Computed values

## LiY(CN₂)₂ (Pbcn)
DFT-HSE06 results
theoretical minimum direct energy gap: 4.77 eV

## Mg₂PtBe (P6₃/mmc)
DFT-r2SCAN results
magnetic moment per atom: 0.0 μ_B/atom

## ThPdSn (P-62m)
DFT-r2SCAN results
V/N: 24 Å³/atom

## Cd₂NF (I4₁/amd)
r²SCAN+rVV10 results
formation energy: -0.7 eV atom⁻¹

## ZrRu₂Si₂ (I4/mmm)
DFT-PBE results
density: 7.38 g/cc
energy relative to competing phases: 42 meV per atom
energy of cohesion: 6.54 eV atom⁻¹
DOS at EF: 0.39 per eV per atom

## Zr3Mo2Al3B (P63/mcm)
DFT-r2SCAN results
density: 6.16 g/cc
energy relative to competing phases: 45 meV per atom
energy of cohesion: 5.53 eV atom⁻¹
DOS at EF: 0.55 per eV per atom

## ilmenite-type ZnTiO₃ (R-3)
vdW-DF3-opt2 results
magnetic moment per atom: 0.0 μ_B/atom

## Cu2ICl (P-3m1)
r²SCAN+rVV10 results
remark: or more
hole effective mass in the heaviest direction: 50 m_0